First-principles data

Compound, Symmetry, Method, Remark, Energy difference ΔE with respect to the I4/mmm arrangement having 100% dissimilar-atom pairs [meV atom⁻¹]
CoNiAgAl3, No. 99, PBEsol+SOC, doubtful: it includes the strain energy of another functional's geometry, -13.20